First-principles data

β-NiZn in Pm-3m, cubic; PBEsol; DOS near EF (about ±0.2 eV) 0.604 states/eV per atom; mean Fermi velocity ⟨vF⟩ 4.387 10⁵ m/s
Ga3Sb2As in P3m1; optB86b-vdW; DOS near EF (about ±0.2 eV) 0.040 states/eV per atom
Co3Cu3Sn2 in Pmm2, orthorhombic, -2.4% [100] uniaxial strain; PBE; DOS near EF (about ±0.2 eV) 0.821 states/eV per atom; near-EF spin polarization -38.00 %; maximum local spin moment 0.999 Bohr magnetons
KNi2PBr in I4mm, tetragonal, P = 2 GPa; PBE; DOS near EF (about ±0.2 eV) 0.692 states/eV per atom
fluorite-type ScH2 in Fm-3m, cubic, (001) in-plane biaxial strain of +1%; LDA; DOS near EF (about ±0.2 eV) 0.250 states/eV per atom; mean Fermi velocity ⟨vF⟩ 5.365 10⁵ m/s
InB4Sb5 in R3m, rhombohedral; PBEsol; DOS near EF (about ±0.2 eV) 0.250 states/eV per atom
MoAs in I41md, tetragonal; RPBE; DOS near EF (about ±0.2 eV) 0.699 states/eV per atom; mean Fermi velocity ⟨vF⟩ 3.424 10⁵ m/s
Hf2Hg in I4/mmm, tetragonal; PBEsol; DOS near EF (about ±0.2 eV) 0.792 states/eV per atom; mean Fermi velocity ⟨vF⟩ 3.675 10⁵ m/s; direction-averaged Drude plasma frequency 4.130 eV; ωp (basal plane) 4.319 eV; intraband plasma frequency ωp (E ∥ c) 3.724 eV; product of resistivity and electron mean free path, averaged over directions 12.44 10⁻¹⁶ Ω m²
BaNi2As2 in C2/m, -2% biaxial strain in the (001) plane; PBE; DOS near EF (about ±0.2 eV) 0.719 states/eV per atom; strain energy per atom 6.534 meV/atom; mean in-plane stress (negative in compression) -2.528 GPa
ordered In0.5Ga0.5P0.5Sb0.5 in P3m1, trigonal, lattice parameters set to InGaAsSb values; PBEsol+D3(BJ); DOS near EF (about ±0.2 eV) 0.145 states/eV per atom
CaPd2As2 in I4/mmm, tetragonal, lattice parameters set to BaPd2As2 values; rSCAN; DOS near EF (about ±0.2 eV) 0.419 states/eV per atom
SnCdSTe in Pmn21, orthorhombic; SCAN; DOS near EF (about ±0.2 eV) 0.058 states/eV per atom